Computed values

compound; space group; functional; result
monoclinic wolframite ScNbO4; -; DFT (r2SCAN); "shear modulus (Hill average) 69.20 GPa; Young's modulus (Hill average) 183.9 GPa; Poisson's ratio (Hill average) 0.329; longitudinal speed of sound in a polycrystal 7.539 km/s; transverse speed of sound in a polycrystal 3.804 km/s"
AlSe; R-3m; rev-vdW-DF2; volume 25.3 Å³/atom